a-InGaZnO4 at a surface coverage of 6.9 OH/nm², reaction O-H* + In(NMe2)3 → O-In(NMe2)2* + HNMe2 (first ligand exchange), 1.16 nm² cell by r2SCAN+rVV10 (remark: one patch of a glass that a learned potential made; so low a frequency is only rough) -> lower limit of the transition-state imaginary vibrational frequency 110 cm⁻¹
α-cristobalite SiO2(101) with a single-silanol density of 4.9 nm⁻², reaction O-WF5* + glycol → O-WF4(OCH2CH2OH)* + HF (co-reactant's ligand exchange; following O-H* + WF6 → O-WF5* + HF; the grafted W is bonded to one O of the surface), 1.63 nm² cell by r2SCAN+rVV10 -> lower limit of the transition-state imaginary vibrational frequency 326 cm⁻¹
H/Ge(110) at a coverage of one H on every top-layer Ge atom, etch step (*Ge)(*GeH)Ge(OH)2 + H2O(g) + H2O(g) → (*Ge)Ge(OH)3 + *GeH2 + H2O(g) (H2O breaking the Ge-Ge chain bond, with a second H2O as the proton's relay; once the site has reacted with 1 H2O), 1.36 nm² cell by r2SCAN+rVV10 (remark: the saddle covers only a later part of the step) -> lower limit of the transition-state imaginary vibrational frequency 328 cm⁻¹
otherwise bare GaAs(001)-c(4×4)α surface, reaction H2(g) + CH3* → H* + CH4(g) (exchange with a surface group; the molecule's H atom bonds to the surface group's C atom, and the rest of the molecule stays on the surface) at a surface Ga atom, a neighbouring As bears H, the dimer is the middle one of its block, 1.28 nm² cell by r2SCAN+rVV10 -> lower limit of the transition-state imaginary frequency 1224 cm⁻¹
amorphous Al2O3 with no adsorbates or capping groups, etch step Cl2(g) → Cl (on 1 Al) + Cl (on 1 O), with the surface's Al-O formed (Cl2 breaking its Cl-Cl bond), 1.11 nm² cell by r2SCAN+rVV10 (remark: one patch of a glass that a learned potential made; so low a frequency is only rough) -> lower limit of the transition-state imaginary vibrational frequency 118 cm⁻¹
clean bixbyite Y2O3(111) surface, etch step *Y + *OH + HF(g) → *Y-F + H2O(g) (HF turning OH into H2O; once the site has reacted with 1 HF), 1.94 nm² cell by r2SCAN+rVV10 (remark: so low a frequency is only rough) -> lower limit of the transition-state imaginary vibrational frequency 96 cm⁻¹